First-principles data

Ni$_{3}$ZnGaSn intermetallic [P$\bar{6}$m2, No. 187] by PBEsol => phonon-limited resistivity along the most conductive direction at 300 K 2.84 micro-ohm cm, maximum-to-minimum directional resistivity ratio 8.56, 300 K nanowire resistivity for a square cross section 8 nm on a side 7.0 micro-ohm cm
HfS3 [P21/m] by derived from perturbation theory for the dielectric response (r²SCAN) => largest principal refractive index 2.80, largest principal value of Z*(Hf) 5.61 e
Zr$_{4}$PdAl intermetallic [I422, No. 97] by r²SCAN+rVV10 => net spin moment 0.0 μB per atom
L10 PtCd by r2SCAN => ρ$_{calc}$ 15.01 g/cm^3, ΔE vs. competing phases -56 meV/atom, cohesive energy 3.78 eV/atom, density of states at the Fermi level 0.26 per eV per atom
Rb2Li2ZrTe4 [P42/mcm] by HSE06 => calculated E$_{gap}$ 2.3 eV
Li$_{2}$BeSiS$_{4}$ [Pmn2$_{1}$, No. 31] by r2SCAN => E$_{form}$ -1.2 eV/atom
BaPtBi intermetallic [P2$_{1}$3, No. 198], wavelength: 633, thickness: 10 by PBEsol => ⟨σ$_{abs}$⟩/V over the 700–1350 nm band for a small sphere in H₂O 6.6 μm² per μm³, avg. imaginary dielectric constant from band-to-band transitions (800–2500 nm) 22.4
wurtzite-derived Mg2SbN3 [Cmc21] by an optimally tuned hybrid with spin-orbit coupling => calculated E$_{gap}$ 3.2 eV
CoAlV2O8 [P2] by r2SCAN => E$_{form}$ -2.4 eV/atom
NbCl$_{4}$ (niobium(IV) chloride) [C2/m, No. 12] by r2SCAN => high-frequency dielectric constant ε$_{∞}$ 4.30
AlCl₃F₆ [R-3, no. 148] by HSE06 => atomic volume 22 A^3/atom
Au$_{2}$SO$_{4}$ (aurous sulfate) [C222, No. 21] by PBE => atomic volume 20 A^3/atom
La$_{4}$BiO$_{4}$(SO$_{4}$)(OH)S$_{2}$ [Pc, No. 7] by r2SCAN => atomic volume 16 A^3/atom
magnesium mercury oxide Mg$_{4}$HgO$_{5}$ [R$\bar{3}$m, No. 166], temperature: 300 by r2SCAN => r2SCAN Boltzmann-transport lattice thermal conductivity κ$_{l}$ along the best-conducting direction at 300 K 20.75 W/m·K, r2SCAN-BTE orientationally averaged lattice thermal conductivity at 300 K in the isotopically pure limit 16.97 W/m·K, τ$_{4ph}$⁻¹/τ$_{tot}$⁻¹ for heat-carrying modes (r2SCAN-BTE, T = 300 K) 9 %, thermal-conductivity-weighted median phonon mean free path at 300 K from r2SCAN BTE calculations 22.3 nm
calcium palladium germanide Ca$_{5}$Pd$_{6}$Ge$_{6}$ [Im$\bar{3}$m, No. 229] by PBEsol => PBEsol orientation-averaged coefficient of linear thermal expansion α at 300 K in the full quasiharmonic approximation 14.5 10⁻⁶/K, PBEsol percentage of the other modes' thermal expansion cancelled at 300 K by phonons that stiffen on expansion 0.0 %
HfClF$_{3}$ [P$\bar{1}$, No. 2] by r²SCAN+rVV10 => static dielectric constant κ 6
clinopyroxene MgGeO3 [C2/c], gap: G0W0 by the Bethe-Salpeter equation (on r²SCAN's bands, from G0W0's gap) => calculated excitation energy of the lowest bright exciton (using the G0W0 quasiparticle gap) 5.42 eV
Cd(NO$_{3}$)Br [Pc, No. 7] by HSE06+D3 => net spin moment 0.0 μB per atom
mercury tin fluoride Hg$_{2}$SnF$_{6}$ [P$\bar{1}$, No. 2] by PBEsol => E$_{form}$ -1.9 eV/atom
Zr2SiSb3 [P-4m2] by r2SCAN => lowest principal value of ρ$_{e}$-ph at 300 K from the r2SCAN functional 21.57 micro-ohm cm
MgZnSbN$_{3}$ [P2$_{1}$, No. 4] by HSE06 => calculated E$_{gap}$ 2.2 eV
strontium thorium nitride SrThN$_{2}$ [P6$_{3}$/mmc, No. 194] by r²SCAN+rVV10 => wavenumber of the lowest optical phonon at the Γ point 45 cm⁻¹, highest Γ-point phonon frequency including LO–TO splitting 530 cm⁻¹, mean infrared-active phonon frequency 214 cm⁻¹
SbOBr (antimonyl bromide) [Pnma, No. 62] by r²SCAN+D4 => E$_{form}$ -1.1 eV/atom
sodium thallium bismuth sulfide NaTlBi$_{2}$S$_{4}$ [C2/m, No. 12] by HSE06 => calculated min. direct gap 1.57 eV